[LDA] ordered SnS₀.₂₅Se₀.₇₅ (C2/m, monoclinic), -2.4% strain along [001], no Poisson relaxation: energy relative to the unstrained cell = 4.883 meV/atom, uniaxial stress, positive in tension = -2.617 GPa
[MACE-MPA-0 (machine-learned potential)] BaLaZnNbO6 (P1), -1% uniaxial strain along [001]: energy relative to the unstrained cell = 0.592 meV/atom, uniaxial stress, positive in tension = -1.419 GPa
[PET-MAD-S 1.6 (machine-learned potential)] PtBa₄ (Pm3̄m, cubic), (001)-plane biaxial strain: +0.75%: energy relative to the unstrained cell = 0.603 meV/atom, mean in-plane stress, positive in tension = 0.261 GPa
[PET-MAD-S 1.6 (machine-learned potential)] RhTi (P4/mmm, tetragonal), uniaxial strain ∥ [001]: +1.5%: energy relative to the unstrained cell = 0.993 meV/atom, uniaxial stress, positive in tension = 1.503 GPa